Calculated properties

1. pristine Mo(110), band of the rock of CH3 bonded to Al and Mo (the lower in wavenumber of 2 such; one mode per cell) at the reacting site after the step AlHMe2 → AlMe2* + H*, computational cell 1.1 nm² in area: rev-vdW-DF2 (remark: such values missed their lab check in r2SCAN+rVV10; the product may have lower forms) harmonic frequency 531 cm^-1
2. F-covered Au(111) at a coverage of 20.6 F atoms/nm², starting from the clean surface, periodic surface cell, 0.87 nm² in area: r2SCAN+rVV10 (remark: a rebuilt layer, which a real surface needn't reach) number of cleaved back bonds in the supercell 32
3. MnCl2 surface with (10-14) orientation, reaction Mn(THF)* + THF(g) → Mn(THF)2* at a top Mn atom (originally bonded to 5 Cl), periodic surface cell, 1.58 nm² in area: r2SCAN+rVV10 (remark: not checked against measurements; a state may be metastable) reaction energy of the ligand's uptake -0.52 eV
4. the first transition state in the aqueous oxidation of the Si-Si bond of Si(OH)3-SiH(SiH3)2 (a cluster model of silicon) by peracetic acid, 3 further explicit waters, etchant at 1 mol/L, multistep oxidation; at this point: Si-O forms and H transfer: ωB97M-V/SMD//B3LYP-D4 Wiberg bond order between the central Si and the leaving Si 0.87, intrinsic atomic orbital partial charge on the central silicon atom 1.53 e, IAO partial charge of the leaving silicon atom -0.06 e, Wiberg index for the partially formed Si-O bond 0.26
5. wurtzite GaN (P63mc), Al on Ga's site next to Ca on Ga's site, charge +1, spin 1, about C1 symmetry, nucleus: N with 3 Ga at 1.96 to 1.98 Å and 1 Ca at 2.27 Å, with the most spin: PBEsol on HSE06 geometries ¹⁴N Fermi contact hyperfine constant 5.80 MHz, ¹⁴N anisotropic hyperfine constant b (A∥ = a + 2b) 8.82 MHz, quadrupolar coupling constant C_Q for nitrogen-14 0.51 MHz, ∫(ρ↑ − ρ↓) dV over the atom's Voronoi cell 0.387 electrons
6. H-elimination step cyclo[C(CH2CH3)(SiH3)CHCHCHCH]* → cyclo[C(CH2CH3)(SiH2)CHCHCHCH]* + H* on a CoSi2(110) slab with Co/Si termination: r2SCAN+rVV10//rev-vdW-DF2 (remark: not checked against measurements) energy change of the surface reaction, each species adsorbed on its own -0.68 eV
7. Ni2Si (Pnma), vacancy-mediated Ni self-diffusion, host-atom diffusion, axes with c > a > b, element-rich limits at μ_i = μ_i(pure element) or where a vacancy formation energy reaches zero, other compounds neglected: optB86b-vdW on r2SCAN geometries (remark: the same calculation in r2SCAN missed its lab check; diffusion in real samples may be far faster) activation energy of diffusion with equilibrium vacancies, Ni-rich 2.22 eV, activation energy of diffusion with equilibrium vacancies, Si-rich 1.42 eV
8. zincblende AsGa (F-43m), (S_{As}–V_{Ga}) defect complex, charge 0, spin 1, about Cs symmetry, nucleus: Ga with 4 As at 2.46 to 2.48 Å, 4.5 Å from the atom with the most spin, mean of 2 alike: HSE (remark: the ground state is unsure; the isotropic part lacks core polarization) A_iso(⁶⁹Ga) 15.2 MHz, ⁶⁹Ga anisotropic hyperfine parameter b (A∥ = a + 2b) 5.04 MHz
9. amorphous 2:3:1 indium-gallium-zinc oxide, O atom (bonded to 2 In and 1 Ga; 2.94 Å from the defect) at an O vacancy holding one H (charge +1; as H on metal; the missing O was bonded to 2 In and 2 Ga; nearest metals Ga at 1.9 Å, Ga at 2.4 Å, In at 2.4 Å, In at 2.8 Å and In at 3.4 Å): r²SCAN (remark: such values missed their lab check; a learned potential made the glass) ¹⁷O QCC (C_Q) 5.01 MHz, η_Q 0.11
10. gaseous SiMe(OMe)2, name: dimethoxo(methyl)silicon: binary-encounter-Bethe (BEB) theory on G0W0 levels//ωB97X-D3(BJ) (remark: not checked against measurements) total electron-impact ionization cross section at 8 eV 0.0351 Å², total electron-impact ionization cross section at 10 eV 0.300 Å², total electron-impact ionization cross section at 12 eV 0.692 Å², total electron-impact ionization cross section at 15 eV 2.08 Å², total electron-impact ionization cross section at 20 eV 5.46 Å², total electron-impact ionization cross section at 30 eV 10.6 Å²
11. reaction Al(EtCp)(CH3)2* → Al(EtCp)(CH3)* + CH3* on Al-terminated Ni2Al3(10-11): r2SCAN+rVV10//rev-vdW-DF2 (remark: the same calculation in rev-vdW-DF2 missed its lab check; an adsorbate's ring lies on the surface, and has nearly left its metal; the saddle has no imaginary mode on a rigid slab; the saddle is mainly another motion than the bond's breaking; further bonds break past the saddle) forward activation barrier from the adsorbed reactant 0.23 eV
12. monoclinic HfO2 (P21/c), La on Hf's site next to Zr on Hf's site, charge +2, spin 3/2, about C1 symmetry, nucleus: La with 7 O at 2.34 to 2.42 Å, part of the defect, 4.31 Å from the atom with the most spin: r2SCAN on HSE06 geometries ∫(ρ↑ − ρ↓) dV over the atom's Voronoi cell 0.043 electrons
13. CO on Ge(110) terminated by one H atom per surface Ge atom, non-dissociative adsorption, θ = 0.74 nm⁻²: r2SCAN+rVV10 net QTAIM charge of the adsorbate -0.01 e, vacuum level shift upon adsorption -0.01 eV
14. MgCl2(10-14), reaction Mg(SMe2)* + 2 Cl* → Mg vacancy + MgCl2(SMe2)(g) at a top Mg atom (originally bonded to 5 Cl), 1.56 nm² cell: ωB97M-V//r2SCAN+rVV10 (remark: not checked against measurements) energy change on desorption of the etch product 3.36 eV
15. PtCl2(CO)2* on Si-terminated PtSi(011) (b < a < c) at a preadsorbed I coverage of 5.7 nm⁻², slab area 1.58 × 10⁻¹⁴ cm² per cell: rev-vdW-DF2 (remark: this method missed its lab check on clean surfaces; the surface itself rearranges; it may split as it lands; a pose with a barely broken bond is lower; an adsorbed state may be short-lived; the clean surface was searched harder than the layer; it binds differently on the clean surface) shift in adsorption energy vs. the clean surface (positive if weaker) 1.23 eV
16. ZrSiO4 (I41/amd), interstitial As: r2SCAN with HSE06 band edges (remark: a lower state may be missing; the host's gap may be too narrow) charge-state transition level (+/-) referenced to the VBM 3.97 eV, charge-state transition level (+/-) under the CBM 2.48 eV, charge-state transition level (-/3-) referenced to the VBM 5.03 eV, charge-state transition level (-/3-) under the CBM 1.42 eV